DFT results

iron titanium oxide Fe5Ti3O12 in P1; r2SCAN+U; electron effective mass along an axis tilted 23 degrees from [1−10] 21 mₑ; electron effective mass along an axis tilted 5 degrees from [110] 37 mₑ